formula & symmetry & functional & remark & PtInF6–PdInF6 mixing energy (C2/m endmembers as reference) [meV/atom] \\
\hline
monoclinic PdPtIn2F12 & C2/m & r2SCAN+D3(BJ) & doubtful: the cell and its end members may not have kept one structure & -25.46 \\